Task: estimate the DFT-r2SCAN result for Mo4Nb2V (space group R3m).
Answer: volume 16 Å³ per atom